Computed values

orthorhombic Ir₂RuPtSi₈ (Pmm2)
functional: revPBE
density of states within about 0.4 eV of the Fermi energy: 0.378 states/eV per atom